Calculated properties

formula	symmetry	case	functional	formation energy [eV/atom]
Ga10Co2Ti2H	I4mm	no spin	DFT-r2SCAN	-0.23